Computed values

According to DFT-PBEsol, the (010) surface plane of orthorhombic NbCoGe [Pnma, orthorhombic] (thickness t = 5.6 Å) has a WF of 4.6 eV.
At the DFT-PBEsol level, rhombohedral YRhZn3Cd [R3m, rhombohedral] shows a formation enthalpy of -0.4 eV per atom.
According to DFT-PBEsol, orthorhombic Cs3RbBr4F4 [Amm2, orthorhombic] (remark: doubtful) has a directional harmonic mean hole mass ⟨1/mh*⟩⁻¹ of 2.792 m0.
At the r2SCAN+SOC level, tetragonal Y2Pt4InGa3 [P-4m2, tetragonal] shows a density of electronic states g(E) within roughly 0.4 eV on either side of the Fermi level of 0.458 states/eV per atom.
According to hybrid DFT (HSE06), a substitutional Sb impurity at the S site (Sb_S) (4-fold site) in monoclinic TiVS3 [P21/m, monoclinic] (1 out of 18) has a density of electronic states g(E) within roughly 0.4 eV on either side of the Fermi level of 0.405 states/eV per atom.
According to hybrid DFT (HSE06), tetragonal Ca5ZnIn4 [P4/mmm, tetragonal] has a density of electronic states g(E) within roughly 0.2 eV on either side of the Fermi level of 0.388 states/eV per atom.
At the PET-OMAD-S (machine-learned potential) level, Pb3Sn3S4TeSe [Cm] shows a bulk modulus B0 of 52 GPa.
At the HISS level, rutile MoO2 shows a density of electronic states g(E) within roughly 0.2 eV on either side of the Fermi level of 0.196 states/eV per atom.